Task: estimate the one-shot HSE06 on r2SCAN+rVV10 orbitals and geometries result for a self-supporting (101)-cut sheet of tetragonal anatase (I41/amd) TiO2 made up of 6 layers of cations (2×1 cell, bare, doped with 2 Gd for Ti and 1 O vacancy per 39 Å² cell, dopants in the second cation layer) (remark: the same calculation in r2SCAN+rVV10 missed its lab check).
Answer: segregation energy from the film's middle (negative if favorable) -0.210 eV per Gd

Q: What does PBEsol on HSE06 geometries give for the In_Hf–Cu_i complex in baddeleyite-type hafnia (charge +1, spin 1/2, about C1 symmetry, nucleus: Hf with 7 O at 2.04 to 2.25 Å, 3.78 Å from the atom with the most spin)?
A: The net spin on the atom (in its Voronoi cell) is 0.004 electrons.

Q: What does G0W0@ωB97X-D3(BJ)//ωB97X-D3(BJ) give for gaseous Ir(C5Me5)(cod) (name: (1,5-cyclooctadiene)(pentamethylcyclopentadienyl)iridium) (remark: not checked against measurements)?
A: The binding energy of occupied level 25 (counted from the highest, with levels of like energy grouped) is 18.8 eV, the binding energy of occupied level 26 (counted from the highest, with levels of like energy grouped) is 20.1 eV, the binding energy of occupied level 27 (counted from the highest, with levels of like energy grouped) is 20.7 eV, the binding energy of occupied level 28 (counted from the highest, with levels of like energy grouped) is 21.4 eV, the binding energy of occupied level 29 (counted from the highest, with levels of like energy grouped) is 22.8 eV and the binding energy of occupied level 30 (counted from the highest, with levels of like energy grouped) is 23.2 eV.

Task: estimate the r²SCAN result for Si diffusion along the bcc W Σ5[001](210) STGB (remark: this method missed its lab check).
Answer: migration barrier of the Si interstitial or interstitialcy (along [1-20]) 2.55 eV

Task: estimate the r²SCAN result for S on O's site in HfZrO4 (Pc) (on the O site with 2 Hf + 2 Zr neighbours at a mean 2.19 Å, net spin 0 μB at charge +4 and 1 μB at charge +3, in a metastable form at charge +3) (remark: it has rearranged away from the named sites; one charge is never the lowest (negative U); the carrier changes its orbital on the way; one vibration describes it poorly; the host also self-traps holes; such barriers missed their lab check, and real ones can be far lower).
Answer: classical capture barrier from the configuration-coordinate curves (hole capture at charge +3) 0.04 eV and Marcus capture barrier (hole capture at charge +3) 0.01 eV

Q: What does DD-PBE0 on HSE06 geometries give for Ca on Ga's site next to Ge on Ga's site in β-Ga2O3 (C2/m) (charge +1, spin 1/2, on the Ga site with 4 O at a mean 1.84 Å and the Ga site with 6 O at a mean 2.00 Å, about C1 symmetry)?
A: The net spin on all the Ca atoms is 0.00 electrons, the net spin on all the Ga atoms is -0.01 electrons, the net spin on all the Ge atoms is 0.00 electrons and the net spin on all the O atoms is 1.02 electrons.

Task: estimate the r²SCAN result for Cl on O's site in amorphous In-Zn oxide (In:Zn = 1:5) (at an O site originally bonded to Zn at 1.94 Å, Zn at 1.94 Å, Zn at 2.03 Å, Zn at 2.14 Å) (remark: a learned potential made the glass; not checked against measurements; one site in one model; includes a lasting rearrangement of the glass).
Answer: Fermi level, counted upwards from the conduction band minimum, at which the ion takes two electrons and parts into a neutral O vacancy and a distant ion (charge +1) 1.33 eV

Task: estimate the rev-vdW-DF2 on r2SCAN+rVV10 geometries result for the reaction Si-O + NH3 → Si-NH2 + H-O of one molecule with one Si-O bond in Zn2SiO4 with an amorphous structure (at one 1.64 Å bond picked as typical, with the attacked Si bonded to 4 O, and the leaving O to 1 Si and 2 Zn at angles of 121° and 125° to the bond) (remark: barely checked against measurements; a learned potential made the glass; other bonds change too; probably about 0.2 eV too low, to judge by coupled cluster on molecules; the search is unsure in glasses with a metal; the highest of 2 saddles; includes the molecule's move from another atom, where it may react more easily; a higher saddle may lie on the way).
Answer: activation barrier (from the molecule's lowest state beside the bond) 1.37 eV

Task: estimate the DD-PBE0 on HSE06 geometries result for the C_N–V_N complex in BN (boron nitride) (F-43m) (charge +1, spin 1/2, about Cs symmetry, nucleus: B with 3 N at 1.48 to 1.49 Å, 2.92 Å from the atom with the most spin, mean of 2 alike).
Answer: isotropic ¹¹B hyperfine coupling a 15.9 MHz, axial ¹¹B hyperfine coupling b (A∥ = a + 2b) 10.4 MHz, quadrupole coupling eQVzz/h of ¹¹B 3.57 MHz and net spin on the atom (in its Voronoi cell) 0.183 electrons

Q: What does r2SCAN+rVV10 give for the band of the rock of NH2 bonded to Si (3 modes per cell) at the reacting site after the step N-H* + SiMe3(NMe2) → N-SiMe2(NMe2)* + CH4 on NH2/NH-terminated β-Si3N4(0001) (6.0 NH2 nm⁻², 6.0 NH nm⁻²) (1.5 nm² cell) (remark: such values missed their lab check in r2SCAN+rVV10; the product may have lower forms)?
A: The harmonic wavenumber of the band's lowest mode is 890 cm-1, the harmonic wavenumber of the band's highest mode is 907 cm-1, the harmonic wavenumber (as seen by a field normal to the surface) is 904 cm-1 and the harmonic wavenumber (as seen by a field parallel to the surface) is 895 cm-1.

Task: estimate the binary-encounter-Bethe (BEB) theory on G0W0 levels//ωB97X-D3(BJ) result for gaseous TaHF3 (name: trifluorohydridotantalum) (remark: not checked against measurements).
Answer: total electron-impact ionization cross section at 70 eV 8.01 Å², total electron-impact ionization cross section at 100 eV 8.32 Å², total electron-impact ionization cross section at 200 eV 7.34 Å², total electron-impact ionization cross section at 500 eV 4.73 Å² and total electron-impact ionization cross section at 1000 eV 2.98 Å²

Task: estimate the r²SCAN result for an O atom (bonded to 1 Ga and 3 Zn; 2.74 Å from the defect) at an O vacancy with one H 2.9 Å away (charge -1; as H on metal; the missing O was bonded to 1 Ga and 2 Zn; the metals nearest to the vacant site are Ga at 1.5 Å, Zn at 1.7 Å, Zn at 1.8 Å, Zn at 2.7 Å and Ga at 3.3 Å) in In-Ga-Zn oxide (amorphous, 1:3:6 metal atomic ratio) (remark: not checked against measurements; a learned potential made the glass; metals trap two of the electrons, and in HSE06 such forms are almost never as stable as charge +1; without the cell's charged background, about 0.2 eV higher per unit of positive charge; with the core hole its sign may differ).
Answer: initial-state O 1s binding-energy shift (relative to its element's mean in the defect-free film) 0.09 eV and initial-state O 1s binding-energy shift (relative to the same atom without the defect) -0.08 eV